DFT results

rearranged amorphous SiO₂ with free OH groups after adsorption of 0.7 HF/nm², removal of one surface atom as H2O(g), lateral cell area of 1.45 nm²
functional: r2SCAN+rVV10
remark: not checked against measurements; a rebuilt layer, which a real surface needn't reach; an upper bound; one patch of a glass that a learned potential made
energy cost of removal at the easiest site found, with any ligands abstracted from the surface: 2.01 eV

In₂O₃ in the amorphous state, In atom (bonded to 5 O at 2.01 to 2.38 Å), no defects, quench #4
functional: HSE06 on r2SCAN geometries
remark: such values missed their lab check, which had only other elements; a learned potential made the glass
quadrupole coupling constant C_Q of ¹¹⁵In: -271 MHz

α-PbO₂ form of TiO₂ co-doped on the Ti sublattice with 1 Nd and 1 Ta per 8 formula units, most favorable arrangement found, no external stress
functional: HSE06 on r2SCAN+rVV10 geometries
remark: the same calculation in r2SCAN+rVV10 missed its lab check; functionals give different forms of the rutile cell; the α-PbO2-type cell is partly reconstructed; these methods wrongly put other TiO2 phases below rutile; the α-PbO2-type cell's phonons weren't tested
ΔE_tot w.r.t. the rutile-type phase: -91.2 meV per formula unit

bare Rh(111) surface, O atom (in C4MoO4; bonded to C; O-C 1.17 Å) of reacted Mo(CO)6 (split into C4MoO4 (on Rh) and 2 × CO (on Rh)), at a coverage of 1.01/nm²
functional: r2SCAN+rVV10
remark: other products may be lower
height relative to the topmost heavy atom of the surface before adsorption: 2.7 Å

WN (space group Pm-3m), dissolved Al, rich limits set by the pure elements or spontaneous vacancies, ignoring other compounds
functional: r2SCAN meta-GGA
remark: not checked against measurements; this route is in doubt
equilibrium activation energy for diffusion by the interstitial mechanism, relative to its most stable site (W-rich limit): 7.40 eV
equilibrium activation energy for diffusion by the interstitial mechanism, relative to its most stable site (N-rich limit): 7.40 eV

MgO, N_O center, 1 × 10²⁰ cm⁻³ neutral defects, each with 1 unpaired spin
functional: HSE06 (partly with r2SCAN force constants) + T-matrix and Boltzmann transport
remark: the same calculation in r2SCAN missed its lab check; leaves out scattering by the defect's spin or reorientation; the change in the bonds probably reaches beyond the atoms calculated
mode-averaged phonon-defect scattering rate at ν = 2 THz: 0.56 ns⁻¹
mode-averaged phonon-defect scattering rate at ν = 3 THz: 3.2 ns⁻¹
mode-averaged phonon-defect scattering rate at ν = 4 THz: 12 ns⁻¹
mode-averaged phonon-defect scattering rate at ν = 6 THz: 64 ns⁻¹
mode-averaged phonon-defect scattering rate at ν = 8 THz: 60 ns⁻¹
mode-averaged phonon-defect scattering rate at ν = 12 THz: 77 ns⁻¹

amorphous Al₂O₃ surface with OH at an areal density of 7.2 nm⁻², reacted MoF6 (split into F5MoO (with O from the slab, with no bond to the surface) and F (on Al)), at a coverage of 0.90/nm²
functional: r2SCAN on r2SCAN+rVV10 geometries
remark: one small patch, and a learned potential made the glass; the surface is metastable, as it has a lower form; includes a rearrangement of the slab; other products may be lower
E_vac(with adsorbate) − E_vac(without adsorbate): 0.66 eV

the gas-phase protolysis Rh(CH2CHCH2)3 + (CH3)2NNH2 → Rh(CH3N(CH3)NH)(CH2CHCH2)2 + CH3CHCH2
functional: ωB97X-D3(BJ)
first reactant's reacting Rh–C bond length: 2.13 Å
Mayer bond order in reactant 1 of the Rh–C bond involved in the reaction: 1.77
q_Hirshfeld(Rh) in the first reactant: 0.39 e
d(H–N) of the reacting bond in the second reactant: 1.01 Å
MBO of the reacting H–N bond in reactant 2: 0.99